formula & system & functional & remark & distance between the attacked Ge and the leaving O [Å] & d(Ge–O) between the attacked atom and the O from the molecule [Å] & interatomic distance between the reacting molecule's O and the migrating H [Å] & r(leaving O···transferred H) [Å] \\
\hline
amorphous GeO₂ network & reaction Ge-O + H2O → Ge-OH + H-O of one molecule with one Ge-O bond, in the cleavage product of an individual 1.75 Å Ge–O bond chosen for a low-lying transition state, target Ge bearing 4 O, departing O shared by 2 Ge, bridging angle 126° & r²SCAN+rVV10 & a learned potential made the glass & 2.39 & 1.75 & 2.47 & 0.97 \\